{"formula": "Sr6ZrO8", "sg": "Fm-3m", "xc": "PET-OMat-S+D3(BJ) (machine-learned potential)", "shear modulus (VRH average) [GPa]": 55.79, "polycrystalline Young's modulus (Hill) [GPa]": 137.9, "elastic stiffness constant C11 [GPa]": 167.9, "elastic stiffness constant C12 [GPa]": 46.80, "elastic stiffness constant C44 [GPa]": 52.82, "νH": 0.236}
{"formula": "CsK2AgO2", "sg": "I4/mmm", "xc": "PET-OMat-S (machine-learned potential)", "shear modulus (VRH average) [GPa]": 7.74, "polycrystalline Young's modulus (Hill) [GPa]": 21.21, "elastic stiffness constant C11 [GPa]": 47.00, "elastic stiffness constant C12 [GPa]": 11.70, "elastic stiffness constant C13 [GPa]": 20.34, "elastic stiffness constant C33 [GPa]": 46.05}
{"formula": "HfV3C4", "sg": "Pm-3m", "xc": "PET-OMAD-S (machine-learned potential)", "shear modulus (VRH average) [GPa]": 167.6, "polycrystalline Young's modulus (Hill) [GPa]": 419.4, "elastic stiffness constant C11 [GPa]": 571.9, "elastic stiffness constant C12 [GPa]": 135.3, "elastic stiffness constant C44 [GPa]": 140.3, "νH": 0.251}
{"formula": "Cd2InBiO6", "sg": "R3", "xc": "DFT-PBEsol", "shear modulus (VRH average) [GPa]": 53.48, "polycrystalline Young's modulus (Hill) [GPa]": 142.3, "elastic stiffness constant C11 [GPa]": 244.0, "elastic stiffness constant C12 [GPa]": 131.8, "elastic stiffness constant C13 [GPa]": 96.52, "elastic stiffness constant C33 [GPa]": 163.7}
{"formula": "NbV2", "sg": "Fd-3m", "xc": "PET-OMat-S (machine-learned potential)", "shear modulus (VRH average) [GPa]": 39.21, "polycrystalline Young's modulus (Hill) [GPa]": 109.1, "elastic stiffness constant C11 [GPa]": 222.9, "elastic stiffness constant C12 [GPa]": 140.5, "elastic stiffness constant C44 [GPa]": 37.93, "νH": 0.392}
{"formula": "Al2NP", "sg": "R3m", "xc": "SevenNet-l3i5 (machine-learned potential)", "shear modulus (VRH average) [GPa]": 35.98, "polycrystalline Young's modulus (Hill) [GPa]": 96.29, "elastic stiffness constant C11 [GPa]": 166.4, "elastic stiffness constant C12 [GPa]": 83.83, "elastic stiffness constant C13 [GPa]": 53.79, "elastic stiffness constant C33 [GPa]": 177.7}
{"formula": "Cs5AgO2Te", "sg": "P4/mmm", "xc": "DFT-PBEsol", "shear modulus (VRH average) [GPa]": 7.74, "polycrystalline Young's modulus (Hill) [GPa]": 20.56, "elastic stiffness constant C11 [GPa]": 33.86, "elastic stiffness constant C12 [GPa]": 9.04, "elastic stiffness constant C13 [GPa]": 13.71}
{"formula": "KNaCd2Bi2", "sg": "P4mm", "xc": "DFT-PBEsol", "shear modulus (VRH average) [GPa]": 9.15, "polycrystalline Young's modulus (Hill) [GPa]": 24.06, "elastic stiffness constant C11 [GPa]": 48.03, "elastic stiffness constant C12 [GPa]": 14.28, "elastic stiffness constant C13 [GPa]": 13.67, "elastic stiffness constant C33 [GPa]": 24.97}
{"formula": "NiCo2SiGe", "sg": "P-6m2", "xc": "PET-OMat-S (machine-learned potential)", "shear modulus (VRH average) [GPa]": 66.35, "polycrystalline Young's modulus (Hill) [GPa]": 177.5, "elastic stiffness constant C11 [GPa]": 270.1, "elastic stiffness constant C12 [GPa]": 179.5, "elastic stiffness constant C13 [GPa]": 109.8, "elastic stiffness constant C33 [GPa]": 300.7}
{"formula": "ZrSe2Cl2", "sg": "P-1", "xc": "PET-OMAD-S+D3(BJ) (machine-learned potential)", "shear modulus (VRH average) [GPa]": 18.21, "polycrystalline Young's modulus (Hill) [GPa]": 45.81, "νH": 0.258}
{"formula": "Cd7Se3Te4", "sg": "R3m", "xc": "PET-MAD-S 1.6 (machine-learned potential)", "shear modulus (VRH average) [GPa]": 13.15, "polycrystalline Young's modulus (Hill) [GPa]": 35.64, "elastic stiffness constant C11 [GPa]": 62.99, "elastic stiffness constant C12 [GPa]": 30.96, "elastic stiffness constant C13 [GPa]": 28.57, "elastic stiffness constant C33 [GPa]": 66.89}
{"formula": "Ga5P2Sb3", "sg": "I-4m2", "xc": "PET-MAD-S 1.6 (machine-learned potential)", "shear modulus (VRH average) [GPa]": 36.58, "polycrystalline Young's modulus (Hill) [GPa]": 90.79, "elastic stiffness constant C11 [GPa]": 112.9, "elastic stiffness constant C12 [GPa]": 20.79, "elastic stiffness constant C13 [GPa]": 41.46, "elastic stiffness constant C33 [GPa]": 92.30}
{"formula": "Hf2ZrTiO8", "sg": "Cmmm", "xc": "DFT-PBEsol", "shear modulus (VRH average) [GPa]": 104.6, "polycrystalline Young's modulus (Hill) [GPa]": 271.4, "νH": 0.297, "longitudinal sound speed in the polycrystalline material [km/s]": 7.075, "polycrystalline transverse sound velocity [km/s]": 3.801}
{"formula": "Nb2Co3NiSi4", "sg": "C222", "xc": "SevenNet-0 (machine-learned potential)", "shear modulus (VRH average) [GPa]": 34.69, "polycrystalline Young's modulus (Hill) [GPa]": 98.41, "highest phonon frequency at q = 0 for the cell used in the calculation [1/cm]": 523.9, "ΔH_mix relative to NbNi2Si2 (I4/mmm) and NbCo2Si2 (I4/mmm) [meV atom⁻¹]": 6.578, "νH": 0.418, "longitudinal sound speed in the polycrystalline material [km/s]": 6.027}
{"formula": "Ba2NaAuO4", "sg": "P4/mmm", "xc": "SevenNet-l3i5 (machine-learned potential)", "shear modulus (VRH average) [GPa]": 39.11, "polycrystalline Young's modulus (Hill) [GPa]": 98.56, "νH": 0.260, "longitudinal sound speed in the polycrystalline material [km/s]": 4.283, "polycrystalline transverse sound velocity [km/s]": 2.439, "elastic Debye temperature θD [K]": 310.1}
{"formula": "Hf2ZrCu", "sg": "P4/mmm", "xc": "SevenNet-0 (machine-learned potential)", "shear modulus (VRH average) [GPa]": 20.22, "polycrystalline Young's modulus (Hill) [GPa]": 57.52, "elastic stiffness constant C11 [GPa]": 145.8, "elastic stiffness constant C12 [GPa]": 109.8, "elastic stiffness constant C13 [GPa]": 112.8, "elastic stiffness constant C33 [GPa]": 147.0}
{"formula": "Cs2RbPF6", "sg": "Fm-3m", "xc": "PET-MAD-S 1.6 (machine-learned potential)", "shear modulus (VRH average) [GPa]": 14.51, "polycrystalline Young's modulus (Hill) [GPa]": 38.20, "elastic stiffness constant C11 [GPa]": 67.68, "elastic stiffness constant C12 [GPa]": 18.26, "elastic stiffness constant C44 [GPa]": 10.00, "νH": 0.317}
{"formula": "CsAlH4", "sg": "F-43m", "xc": "PET-OMAD-S (machine-learned potential)", "shear modulus (VRH average) [GPa]": 4.91, "polycrystalline Young's modulus (Hill) [GPa]": 12.26, "elastic stiffness constant C11 [GPa]": 19.96, "elastic stiffness constant C12 [GPa]": 2.20, "elastic stiffness constant C44 [GPa]": 3.23, "νH": 0.248}
{"formula": "MgGa2Se4 (magnesium gallium selenide)", "sg": "P-42m", "xc": "PET-OMAD-S+D3(BJ) (machine-learned potential)", "shear modulus (VRH average) [GPa]": 22.61, "polycrystalline Young's modulus (Hill) [GPa]": 58.02, "elastic stiffness constant C11 [GPa]": 69.03, "elastic stiffness constant C12 [GPa]": 47.35, "elastic stiffness constant C13 [GPa]": 30.62, "elastic stiffness constant C33 [GPa]": 54.95}
{"formula": "GaAl2PAs2", "sg": "Imm2", "xc": "DFT-r2SCAN", "shear modulus (VRH average) [GPa]": 48.28, "polycrystalline Young's modulus (Hill) [GPa]": 120.5, "νH": 0.248, "empirically predicted hardness HV [GPa]": 7.290, "longitudinal sound speed in the polycrystalline material [km/s]": 6.131}
{"formula": "HfSnO4", "sg": "P2_1/m", "xc": "DFT-PBEsol", "shear modulus (VRH average) [GPa]": 66.95, "polycrystalline Young's modulus (Hill) [GPa]": 176.6, "νH": 0.319, "longitudinal sound speed in the polycrystalline material [km/s]": 5.363, "polycrystalline transverse sound velocity [km/s]": 2.765}
{"formula": "Mn2FeOsSi8", "sg": "I4/mmm", "xc": "PET-OMat-S (machine-learned potential)", "shear modulus (VRH average) [GPa]": 96.59, "polycrystalline Young's modulus (Hill) [GPa]": 242.6, "highest phonon frequency at q = 0 for the cell used in the calculation [1/cm]": 513.8, "νH": 0.256, "longitudinal sound speed in the polycrystalline material [km/s]": 7.019, "polycrystalline transverse sound velocity [km/s]": 4.022}
{"formula": "Na2Mg2Si2O7", "sg": "P-31m", "xc": "PET-OMAD-S (machine-learned potential)", "shear modulus (VRH average) [GPa]": 62.15, "polycrystalline Young's modulus (Hill) [GPa]": 157.8, "elastic stiffness constant C11 [GPa]": 209.2, "elastic stiffness constant C12 [GPa]": 70.72, "elastic stiffness constant C13 [GPa]": 49.47, "elastic stiffness constant C33 [GPa]": 272.2}
{"formula": "Cs2TlInBr4", "sg": "P2/m", "xc": "MACE-MPA-0 (machine-learned potential)", "shear modulus (VRH average) [GPa]": 5.81, "polycrystalline Young's modulus (Hill) [GPa]": 15.24, "νH": 0.311, "longitudinal sound speed in the polycrystalline material [km/s]": 2.222, "polycrystalline transverse sound velocity [km/s]": 1.164, "elastic Debye temperature θD [K]": 110.0}
{"formula": "CrCoNi3", "sg": "Cm", "xc": "PET-OMat-S (machine-learned potential)", "shear modulus (VRH average) [GPa]": 105.0, "polycrystalline Young's modulus (Hill) [GPa]": 264.7, "highest phonon frequency at q = 0 for the cell used in the calculation [1/cm]": 276.1, "ΔH_mix relative to CrCo4 (I4/m) and CrNi4 (I4/m) [meV atom⁻¹]": 15.34, "νH": 0.260, "longitudinal sound speed in the polycrystalline material [km/s]": 6.066}
{"formula": "Y3CuZn2Al3", "sg": "P-62m", "xc": "PET-OMAD-S (machine-learned potential)", "shear modulus (VRH average) [GPa]": 46.66, "polycrystalline Young's modulus (Hill) [GPa]": 115.7, "elastic stiffness constant C11 [GPa]": 124.5, "elastic stiffness constant C12 [GPa]": 38.56, "elastic stiffness constant C13 [GPa]": 57.40, "elastic stiffness constant C33 [GPa]": 112.5}
{"formula": "c-titanium(IV) sulfide", "xc": "DFT-PBEsol", "shear modulus (VRH average) [GPa]": 31.50, "polycrystalline Young's modulus (Hill) [GPa]": 78.79, "elastic stiffness constant C11 [GPa]": 82.74, "elastic stiffness constant C12 [GPa]": 37.56, "elastic stiffness constant C44 [GPa]": 39.36, "νH": 0.251}
{"formula": "γ-cuprous iodide", "sg": "F-43m", "xc": "DFT-PBEsol", "shear modulus (VRH average) [GPa]": 16.70, "polycrystalline Young's modulus (Hill) [GPa]": 45.16, "elastic stiffness constant C11 [GPa]": 63.79, "elastic stiffness constant C12 [GPa]": 44.45, "elastic stiffness constant C44 [GPa]": 24.07, "measured": "C11 = 45.1 GPa (sphalerite), C12 = 30.7 GPa (sphalerite), C44 = 18.2 GPa (sphalerite)"}
{"formula": "Cs4TlI3Cl2", "sg": "P1", "xc": "PET-OMat-S (machine-learned potential)", "shear modulus (VRH average) [GPa]": 4.39, "polycrystalline Young's modulus (Hill) [GPa]": 11.27, "highest phonon frequency at q = 0 for the cell used in the calculation [1/cm]": 107.9, "ΔH_mix relative to Cs4TlCl5 (I4) and Cs4TlI5 (I4) [meV atom⁻¹]": 12.05, "νH": 0.283, "longitudinal sound speed in the polycrystalline material [km/s]": 1.959}
{"formula": "CdHgZnS3", "sg": "Cm", "xc": "PET-OMat-S (machine-learned potential)", "shear modulus (VRH average) [GPa]": 21.44, "polycrystalline Young's modulus (Hill) [GPa]": 57.10, "νH": 0.332, "longitudinal sound speed in the polycrystalline material [km/s]": 3.962, "polycrystalline transverse sound velocity [km/s]": 1.989, "elastic Debye temperature θD [K]": 229.5}
{"formula": "Ca3GaN", "sg": "Pm-3m", "xc": "SevenNet-l3i5 (machine-learned potential)", "shear modulus (VRH average) [GPa]": 34.68, "polycrystalline Young's modulus (Hill) [GPa]": 85.57, "elastic stiffness constant C11 [GPa]": 105.3, "elastic stiffness constant C12 [GPa]": 27.72, "elastic stiffness constant C44 [GPa]": 32.18, "νH": 0.234}
{"formula": "Ba2SnOS3", "sg": "Immm", "xc": "PBEsol+U", "shear modulus (VRH average) [GPa]": 30.22, "polycrystalline Young's modulus (Hill) [GPa]": 78.32, "νH": 0.296, "longitudinal sound speed in the polycrystalline material [km/s]": 4.535, "polycrystalline transverse sound velocity [km/s]": 2.441}